| compound | case | method | remark | ground-state intrinsic atomic orbital charge q<sub>IAO</sub> of O [e] |
|---|---|---|---|---|
| SiO<sub>2</sub> on fully relaxed (001) Si<sub>0.25</sub>Ge<sub>0.75</sub> | O atom (bonded to 2 Si at 1.61 to 1.68 Å with an angle of 119°; 3.1 Å from the defect's centre; 0.4 Å into the amorphous SiO2 from the interface) at a Ge dangling bond (backed by two Si and one Ge) (charge -1; 0.9 Å into the Si0.25Ge0.75 from the interface) in a stack | HSE06 | one small model of the interface; the alloy is an ordered stand-in | -0.90 |
| amorphous Al2O3 on amorphous InGaZnO4 | O atom (bonded to 1 N at 1.22 Å; bonded to the added N; 3.3 Å into the amorphous InGaZnO4 from the interface) at N on O's site with added H (charge +6; 3.7 Å into the amorphous InGaZnO4 from the interface) in a stack | HSE06 | one small model of the interface; includes a wider rearrangement of the stack; an unsure alignment; atoms move off their sites | -0.32 |
| orthorhombic Hf0.5Zr0.5O2(100) on amorphous SiO2 | O atom (bonded to 1 Si at 1.64 Å, 1 Hf at 2.16 Å and 1 Zr at 2.21 Å; 3.0 Å from the defect's centre; 0.1 Å into the orthorhombic Hf0.5Zr0.5O2 from the interface) at an O vacancy with added H (charge +1; 0.8 Å into the orthorhombic Hf0.5Zr0.5O2 from the interface) in a stack | HSE06 | one small model of the interface; the alloy is an ordered stand-in | -0.85 |
| bilayer of a-HfO<sub>2</sub> on top of a-InGaZn<sub>4</sub>O<sub>7</sub> | O atom (bonded to 1 H at 0.96 Å, 2 Zn at 2.10 to 2.14 Å and 1 In at 2.28 Å; bonded to the added H; 2.5 Å into the amorphous InGaZn4O7 from the interface) at an O vacancy with added 2 H (charge +4; 1.0 Å into the amorphous InGaZn4O7 from the interface) in a stack | HSE06 | one small model of the interface; includes a wider rearrangement of the stack; the passivant doesn't stay bonded at the defect | -0.95 |
| bilayer of a-HfO<sub>2</sub> on top of a-InGa<sub>3</sub>Zn<sub>2</sub>O<sub>8</sub> | O atom (bonded to 2 Ga at 1.87 to 1.89 Å and 1 Ti at 2.12 Å; bonded to the added Ti; 4.1 Å into the amorphous InGa3Zn2O8 from the interface) at Ti on Ga's site with added H (charge +2; 2.7 Å into the amorphous InGa3Zn2O8 from the interface) in a stack | HSE06 | one small model of the interface; includes a wider rearrangement of the stack | -0.81 |
| Si(111)–SiO<sub>2</sub> interface model 2 | O atom (bonded to 2 Si at 1.61 to 1.66 Å with an angle of 140°; 3.8 Å from the defect's centre; at the interface) at a Si dangling bond (backed by three Si, a centre of the Pb family) (charge 0; spin moment 1 μB; 1.6 Å into the Si from the interface) in a stack | HSE06 | one small model of the interface | -0.90 |
| HfO<sub>2</sub> layer on the (001) surface of silicon | O atom (bonded to 3 Hf at 2.02 to 2.15 Å; 2.5 Å from the defect's centre; 3.8 Å into the amorphous HfO2 from the interface) at an O vacancy (charge +2; 3.2 Å into the amorphous HfO2 from the interface) in a stack | HSE06 | one small model of the interface | -0.75 |